Calculated properties

Q: What does scalar-relativistic MP2 give for the calcium–iron neutral-atom pair in isolation (lowest state found, impact parameter b = 0, vs. Ecm) (remark: not checked against measurements; far from CCSD(T), as second order isn't enough)?
A: The classical turning point at 3 eV is 1.553 Å, the classical turning point at 10 eV is 1.280 Å and the classical turning point at 30 eV is 1.115 Å.

Task: estimate the scalar-relativistic MP2 result for an isolated pair of neutral K and Pt atoms (lowest electronic state found, head-on collision, by centre-of-mass energy) (remark: not checked against measurements).
Answer: classical turning point at 300 eV 0.850 Å, classical turning point at 1000 eV 0.621 Å and classical turning point at 3000 eV 0.4389 Å

Task: estimate the scalar-relativistic ωB97M-V result for an isolated pair of neutral P and S atoms (lowest electronic state found, head-on collision, by centre-of-mass energy) (remark: not checked against measurements).
Answer: classical turning point at 1 eV 1.484 Å, classical turning point at 3 eV 1.439 Å, classical turning point at 10 eV 1.330 Å, classical turning point at 30 eV 1.163 Å, classical turning point at 100 eV 0.901 Å and classical turning point at 300 eV 0.638 Å

Task: estimate the scalar-relativistic PBE0 result for an isolated pair of neutral F and Rh atoms (lowest electronic state found, head-on collision, by centre-of-mass energy) (remark: not checked against measurements).
Answer: classical turning point at 1000 eV 0.4646 Å and classical turning point at 3000 eV 0.3034 Å

Task: estimate the scalar-relativistic LDA result for the cadmium–rhenium neutral-atom pair in isolation (lowest state found, impact parameter b = 0, vs. Ecm) (remark: not checked against measurements; lacks spin-orbit coupling, which matters here).
Answer: classical turning point at 1 eV 2.230 Å, classical turning point at 3 eV 2.040 Å, classical turning point at 10 eV 1.773 Å, classical turning point at 30 eV 1.513 Å and classical turning point at 100 eV 1.219 Å

Q: What does scalar-relativistic r2SCAN give for an isolated pair of neutral Se and W atoms (lowest electronic state found, head-on collision, by centre-of-mass energy) (remark: not checked against measurements)?
A: The classical turning point at 1000 eV is 0.673 Å and the classical turning point at 3000 eV is 0.4986 Å.

Q: What does scalar-relativistic PBE0 give for a pair of neutral Ga atoms in vacuum (lowest state found, impact parameter b = 0, vs. Ecm) (remark: not checked against measurements)?
A: The classical turning point at 1 eV is 1.849 Å, the classical turning point at 3 eV is 1.721 Å, the classical turning point at 10 eV is 1.502 Å, the classical turning point at 30 eV is 1.262 Å, the classical turning point at 100 eV is 1.005 Å and the classical turning point at 300 eV is 0.795 Å.

Q: What does scalar-relativistic r2SCAN give for the vanadium–tellurium neutral-atom pair in isolation (lowest state found, impact parameter b = 0, vs. Ecm) (remark: not checked against measurements; r2SCAN's free V atom has a configuration that isn't the lowest in CCSD(T))?
A: The classical turning point at 1 eV is 1.878 Å, the classical turning point at 3 eV is 1.804 Å, the classical turning point at 10 eV is 1.641 Å, the classical turning point at 30 eV is 1.415 Å and the classical turning point at 100 eV is 1.130 Å.

Q: What does scalar-relativistic CCSD(T) give for an isolated pair of neutral Be and Ir atoms (lowest electronic state found, head-on collision, by centre-of-mass energy) (remark: not checked against measurements; lacks spin-orbit coupling, which matters here)?
A: The classical turning point at 1 eV is 1.463 Å, the classical turning point at 3 eV is 1.388 Å, the classical turning point at 10 eV is 1.238 Å, the classical turning point at 30 eV is 1.027 Å and the classical turning point at 100 eV is 0.790 Å.

Task: estimate the scalar-relativistic CCSD(T) result for the fluorine–arsenic neutral-atom pair in isolation (lowest state found, impact parameter b = 0, vs. Ecm) (remark: not checked against measurements).
Answer: classical turning point at 1000 eV 0.4193 Å

Q: What does scalar-relativistic MP2 give for the neon–manganese neutral-atom pair in isolation (lowest state found, impact parameter b = 0, vs. Ecm) (remark: not checked against measurements)?
A: The classical turning point at 1 eV is 2.032 Å, the classical turning point at 3 eV is 1.667 Å, the classical turning point at 10 eV is 1.363 Å, the classical turning point at 30 eV is 1.105 Å, the classical turning point at 100 eV is 0.820 Å and the classical turning point at 300 eV is 0.587 Å.

Task: estimate the scalar-relativistic CCSD(T) result for the sodium–strontium neutral-atom pair in isolation (lowest state found, impact parameter b = 0, vs. Ecm) (remark: not checked against measurements).
Answer: classical turning point at 1 eV 2.653 Å, classical turning point at 3 eV 2.162 Å, classical turning point at 10 eV 1.651 Å, classical turning point at 30 eV 1.305 Å, classical turning point at 100 eV 0.952 Å and classical turning point at 300 eV 0.700 Å

Q: What does scalar-relativistic r2SCAN give for the germanium–bromine neutral-atom pair in isolation (lowest state found, impact parameter b = 0, vs. Ecm) (remark: not checked against measurements)?
A: The classical turning point at 1 eV is 1.749 Å, the classical turning point at 3 eV is 1.681 Å, the classical turning point at 10 eV is 1.532 Å, the classical turning point at 30 eV is 1.324 Å, the classical turning point at 100 eV is 1.051 Å and the classical turning point at 300 eV is 0.816 Å.

Q: What does scalar-relativistic CCSD(T) give for the tin–rhenium neutral-atom pair in isolation (lowest state found, impact parameter b = 0, vs. Ecm) (remark: not checked against measurements; lacks spin-orbit coupling, which matters here)?
A: The classical turning point at 1 eV is 2.052 Å, the classical turning point at 3 eV is 1.957 Å, the classical turning point at 10 eV is 1.776 Å, the classical turning point at 30 eV is 1.544 Å and the classical turning point at 100 eV is 1.252 Å.

Q: What does scalar-relativistic ωB97M-V give for the iodine–platinum neutral-atom pair in isolation (lowest state found, impact parameter b = 0, vs. Ecm) (remark: not checked against measurements)?
A: The classical turning point at 300 eV is 1.025 Å, the classical turning point at 1000 eV is 0.769 Å and the classical turning point at 3000 eV is 0.566 Å.

Task: estimate the scalar-relativistic LDA result for the titanium–nickel neutral-atom pair in isolation (lowest state found, impact parameter b = 0, vs. Ecm) (remark: not checked against measurements).
Answer: classical turning point at 1 eV 1.421 Å, classical turning point at 3 eV 1.370 Å, classical turning point at 10 eV 1.260 Å, classical turning point at 30 eV 1.108 Å, classical turning point at 100 eV 0.897 Å and classical turning point at 300 eV 0.697 Å

Task: estimate the scalar-relativistic MP2 result for an isolated pair of neutral K and Zr atoms (lowest electronic state found, head-on collision, by centre-of-mass energy) (remark: not checked against measurements).
Answer: classical turning point at 1000 eV 0.558 Å

Task: estimate the scalar-relativistic ωB97M-V result for an isolated pair of neutral Kr and Tl atoms (lowest electronic state found, head-on collision, by centre-of-mass energy) (remark: not checked against measurements).
Answer: classical turning point at 300 eV 0.970 Å, classical turning point at 1000 eV 0.718 Å and classical turning point at 3000 eV 0.522 Å

Q: What does scalar-relativistic PBE0 give for a pair of neutral K atoms in vacuum (lowest state found, impact parameter b = 0, vs. Ecm) (remark: not checked against measurements)?
A: The classical turning point at 1 eV is 2.446 Å, the classical turning point at 3 eV is 2.085 Å, the classical turning point at 10 eV is 1.707 Å, the classical turning point at 30 eV is 1.364 Å, the classical turning point at 100 eV is 0.990 Å and the classical turning point at 300 eV is 0.728 Å.

Task: estimate the scalar-relativistic LDA result for the carbon–lanthanum neutral-atom pair in isolation (lowest state found, impact parameter b = 0, vs. Ecm) (remark: not checked against measurements).
Answer: classical turning point at 1000 eV 0.4374 Å and classical turning point at 3000 eV 0.2795 Å

Q: What does scalar-relativistic MP2 give for the nickel–indium neutral-atom pair in isolation (lowest state found, impact parameter b = 0, vs. Ecm) (remark: not checked against measurements; far from CCSD(T), as second order isn't enough)?
A: The classical turning point at 1 eV is 1.750 Å, the classical turning point at 3 eV is 1.682 Å and the classical turning point at 10 eV is 1.536 Å.

Task: estimate the scalar-relativistic ωB97M-V result for an isolated pair of neutral Co and Ir atoms (lowest electronic state found, head-on collision, by centre-of-mass energy) (remark: not checked against measurements; lacks spin-orbit coupling, which matters here).
Answer: classical turning point at 1 eV 1.754 Å, classical turning point at 3 eV 1.668 Å, classical turning point at 10 eV 1.498 Å, classical turning point at 30 eV 1.298 Å and classical turning point at 100 eV 1.066 Å

Task: estimate the scalar-relativistic LDA result for an isolated pair of neutral Co and Cd atoms (lowest electronic state found, head-on collision, by centre-of-mass energy) (remark: not checked against measurements).
Answer: classical turning point at 1000 eV 0.609 Å and classical turning point at 3000 eV 0.437 Å

Task: estimate the scalar-relativistic LDA result for the oxygen–tin neutral-atom pair in isolation (lowest state found, impact parameter b = 0, vs. Ecm) (remark: not checked against measurements).
Answer: classical turning point at 1000 eV 0.466 Å and classical turning point at 3000 eV 0.3009 Å